Calculated properties

Within ωB97M-V/SMD//B3LYP-D4 with no outer waters, [HfCl(OH)2(H2O)4]⁺ dissolved in water (spin singlet, pentagonal-bipyramidal coordination) is found to have a Wiberg bond order of the Hf–Cl bond of 0.66, a lowest Hf–OH WBI of 0.86, a greatest Wiberg bond index from Hf to a hydroxido ligand of 0.87, a minimum hafnium–water Wiberg bond index of 0.30 and a Hf–H₂O Wiberg bond order (highest value) of 0.38.